DFT results

Fe2LuSi2 in I4/mmm, #139
functional: HSE06 hybrid DFT
lowest optical phonon at the zone centre (negative if imaginary): 112.8 cm⁻¹

TlTeS in Cmcm, #63, at 4.5 GPa
functional: GGA-PBEsol
remark: without LO-TO splitting
top optical phonon: 230 cm⁻¹